DFT results

At the LAK on r2SCAN geometries level, P63mc 4H-SiC with 6.25% N occupancy of the Si sublattice (3.0×10²¹ cm⁻³) (periodic array of neutral dopants, site beside 4 C (quasi-cubic), at the undoped r2SCAN lattice, site symmetry m, no spin-orbit coupling) (remark: not checked against measurements; another form is close in energy, and other methods may prefer it) shows a ΔE_CBM (doped minus undoped, host cores aligned) of 0.149 eV, a spectral weight retained by the conduction band edge of 90 %, a N character of the CBM of 2.0 % and a minority-minus-majority spin splitting of the conduction band minimum (CBM) of 0.029 eV. According to r2SCAN, 3C-SiC (F-43m) with N on 3.7% of the Si sites (1.8×10²¹ cm⁻³) (periodic array of neutral dopants, at the undoped r2SCAN lattice, site symmetry 3m, no spin-orbit coupling) (remark: not checked against measurements) has a ΔE_CBM (doped minus undoped, host cores aligned) of 0.139 eV, a spectral weight retained by the conduction band edge of 81 %, a N character of the CBM of 6.2 % and a minority-minus-majority spin splitting of the conduction band minimum (CBM) of -0.132 eV. According to LAK on r2SCAN geometries, Se-doped InGaZnO4 (R3m, 2.78% of O sites substituted, 1.4×10²¹ cm⁻³) (crystal with Ga and Zn in separate layers, periodic array of neutral dopants, site beside 1 Ga and 3 Zn, at the undoped r2SCAN lattice, site symmetry m, no spin-orbit coupling) (remark: not checked against measurements; another form is close in energy, and other methods may prefer it) has a ΔE_CBM (doped minus undoped, host cores aligned) of 0.096 eV, a spectral weight retained by the conduction band edge of 96 % and a Se character of the CBM of 1.2 %. According to r2SCAN, GaN (P63mc) with Cd on 2.78% of the Ga sites (1.2×10²¹ cm⁻³) (periodic array of neutral dopants, at the undoped r2SCAN lattice, no spin-orbit coupling) (remark: not checked against measurements; its carriers are neither clearly free nor bound) has a ΔE_CBM (doped minus undoped, host cores aligned) of 0.029 eV, a spectral weight retained by the conduction band edge of 99 %, a Cd character of the CBM of 1.4 % and a minority-minus-majority spin splitting of the conduction band minimum (CBM) of 0.020 eV.